We ran DFT (LDA) on an isolated sheet of Janus SnSSe (3 layers) (remark: doubtful) and found that its electron affinity is 5.3 eV.
When a (11-20)-oriented LiAlS$_2$ surface (R3m, rhombohedral) (3.8 Å film) is calculated with DFT-PBE, the average nearest-neighbor distance is 2.335 Å, the height difference between the highest and lowest nuclei in the film is 2.045 Å and the minimum atomic pair distance r$_{min}$ is 2.296 Å.
When a (11-20)-oriented CaTlScN$_2$ surface (R3m, rhombohedral) (5.1 Å film) is calculated with GLLB-SC, the computed band gap is 2.5 eV.
We ran DFT-PBEsol on a (11-20)-oriented ordered Mg$_{0.5}$Zn$_{0.5}$O surface (R3m, rhombohedral) (4.9 Å film) and found that its electron affinity is 3.1 eV.
We ran PET-MAD-S 1.6+D3(BJ) (machine-learned potential) on InGaSSe (R3m, rhombohedral) and found that its mean atomic volume is 25 Å^3/atom.
When a (11-20)-oriented HfSiC$_2$ surface (P3m1, trigonal) (8.3 Å film) is calculated with DFT-PBEsol, the IP is 3.9 eV.
When a neutral tellurium-on-germanium antisite (site 1 of 2) in GeBiSbTe4 (C2/m) (42-atom supercell) is calculated with rVV10, the mean radial shift ⟨Δr⟩ of the defect's first neighbours (negative if inward) is 0.113 Å and the maximum host-atom displacement Δr$_{max}$ is 0.301 Å.
We ran DFT-PBE on the (010) surface of WMo (Cmmm) (8.9 Å film) and found that its work function is 4.8 eV.
When a neutral chlorine vacancy defect (VCl) in K2PtCl4 (P4/mmm) (28-atom supercell, referenced to the pure elements) is calculated with DFT-PBEsol, the E$_{form}$ is 3.0 eV.
We ran r²SCAN+rVV10 on MgSc$_7$ (P-6m2, hexagonal) and found that its mean atomic volume is 25 Å^3/atom.
When a neutral germanium-on-silicon antisite defect (Ge$_{\mathrm{Si}}$) (next to 3 Si and 1 Sn) in Si$_3$GeSn$_2$ (P3m1, trigonal) (24-atom cell, from the pure elements) is calculated with DFT-PBEsol, the E$_{form}$ is -0.1 eV.
When Nb substituting for Sb in costibite CoSbS (Pmn21) (1 in 8) is calculated with DFT-PBE (remark: doubtful: it includes the strain energy of another functional's geometry), the substitutional energy is 0.4 eV.
We ran rev-vdW-DF2 on Sb4SeTe5 (C2/m) and found that its mean interlayer spacing ⟨d⟩ is 10.06 Å.
We ran PET-OMAD-S (machine-learned potential) on TiMoC (P3m1, trigonal) (remark: doubtful: the cell is unstable against strain in DFT) and found that its arithmetic mean of the Voigt and Reuss shear moduli is 71.65 GPa, its E$_{Hill}$ is 193.2 GPa, its elastic stiffness coefficient c$_{11}$ is 394.6 GPa, its elastic stiffness coefficient c$_{12}$ is 122.8 GPa, its elastic stiffness coefficient c$_{13}$ is 123.8 GPa and its elastic stiffness coefficient c$_{33}$ is 379.0 GPa.
We ran DFT-PBE on Sb (C2/m) (under +0.75% of biaxial strain in the (11-20) plane) (remark: doubtful) and found that its density of states within about 0.4 eV of the Fermi energy is 0.178 states/eV per atom.
We ran DFT-PBE on TaWN$_2$ (P-6m2, hexagonal) and found that its density of states within about 0.2 eV of the Fermi energy is 0.429 states/eV per atom and its average Fermi velocity is 5.309 10⁵ m/s.
When the (100) surface of Mg3ZnO4 (I4/mmm) (4.3 Å film) is calculated with DFT-PBE, the electron affinity is 2.7 eV.
When CoCu (P-6m2, hexagonal) is calculated with PET-OMat-S (machine-learned potential), the arithmetic mean of the Voigt and Reuss shear moduli is 65.24 GPa, the E$_{Hill}$ is 173.7 GPa, the elastic stiffness coefficient c$_{11}$ is 289.8 GPa, the elastic stiffness coefficient c$_{12}$ is 159.2 GPa, the elastic stiffness coefficient c$_{13}$ is 88.37 GPa and the elastic stiffness coefficient c$_{33}$ is 294.8 GPa.
We ran DFT-PBEsol on CePt$_2$Si$_2$ (P4/nmm, tetragonal) and found that its mean atomic volume is 17 Å^3/atom.
When a (0 0 1)-oriented α-cristobalite SiO$_2$ surface (10.6 Å film) is calculated with PBE+D3(BJ), the electron affinity is 4.3 eV. As measured, SiO2 (amorphous) has an electron affinity of 0.9 eV (300 K, approximate).
We ran DFT-PBEsol on CeFeSi (P4/nmm) and found that its maximum spin magnetic moment on a single atom is 0.185 Bohr magnetons.
When Y$_2$O$_3$ (P-42$_1$c, tetragonal) is calculated with optB88-vdW (remark: doubtful: it includes the strain energy of another functional's geometry), the formation energy per atom is -3.7 eV atom⁻¹. Experiment gives Y2O3 (C-type (bcc), Ia-3) a formation enthalpy of -1906 kJ/mol (298.15 K).
We ran DFT-PBEsol on the (11-20) surface of Al2AsSb (P3m1) (6.3 Å film) and found that its IP is 5.0 eV.
We ran DFT-PBE on a (1 1 0)-oriented IrCo$_3$ surface (Cmc2$_1$, orthorhombic) (13.1 Å film) and found that its magnetic moment is 1.5 μB/atom.
We ran PET-OMat-S (machine-learned potential) on Nb$_3$AsP$_2$ (Imm2, orthorhombic) and found that its minimum optical phonon frequency ω$_{min}$ at the Γ point (imaginary modes negative) is 115.2 cm-1.
When a neutral gallium monovacancy (V$_{\mathrm{Ga}}$) in cubic GaP (32-atom cell, P-rich) is calculated with SevenNet-l3i5+D3(BJ) (machine-learned potential), the E$_{form}$ is 2.2 eV.
We ran DFT-PBE on GeCSi$_{10}$ (Cm, monoclinic) and found that its formation energy per atom is 0.1 eV atom⁻¹.
When the neutral aluminum self-interstitial (Al$_{\mathrm{i}}$) in In$_4$AlPAs$_4$ (Cm, monoclinic) (30-atom cell) is calculated with PBEsol+D3 (remark: doubtful: the moment doesn't fit the electron count, so bands are partly filled on this k-mesh), the M$_{tot}$ per cell is 0.535 Bohr magnetons and the maximum spin magnetic moment on a single atom is 0.019 Bohr magnetons.
When a (1 0 0)-oriented BaCuSbF surface (P4/nmm, tetragonal) (9.0 Å film) is calculated with DFT-PBE, the computed band gap is 0.0 eV.
When a neutral zirconium monovacancy (V$_{\mathrm{Zr}}$) in Ba$_2$ZrTiO$_6$ (Fm-3m, cubic) (40-atom cell) is calculated with DFT-PBEsol (remark: doubtful: the moment doesn't fit the electron count, so bands are partly filled on this k-mesh), the M$_{tot}$ per cell is 3.335 Bohr magnetons and the maximum spin magnetic moment on a single atom is 0.241 Bohr magnetons.
We ran PBE+D3(BJ) on a neutral selenium monovacancy (V$_{\mathrm{Se}}$) (site 2 of 3) in ZrSe$_3$ (P2$_1$/m, monoclinic) (32-atom cell) and found that its maximum host-atom displacement Δr$_{max}$ is 1.098 Å.
We ran PET-OMat-S (machine-learned potential) on a (0 1 0)-oriented In$_2$Ga$_2$AlP$_5$ surface (Cm, monoclinic) (4.0 Å film) and found that its surface energy per unit area is 0.5 J m-2.